Simulation summary

When Ca$_{2}$SeTe (space group P4/mmm, tetragonal) is calculated with DFT (PBEsol), the volume per atom is 28.3 Å³ per atom.
We ran DFT (PBEsol) on Ca$_{4}$Cu$_{2}$SbAsBi$_{2}$ (space group Cm, monoclinic) and found that its N(E) within ~0.2 eV of E$_{F}$ is 0.489 states/eV per atom.
When Mo5Ru (space group P4/mmm) is calculated with HSE03, the N(E) within ~0.2 eV of E$_{F}$ is 0.821 states/eV per atom.
We ran DFT-LDA on CdZnSb$_{4}$ (space group Pc, monoclinic) and found that its K$_{0}$ is 45 GPa.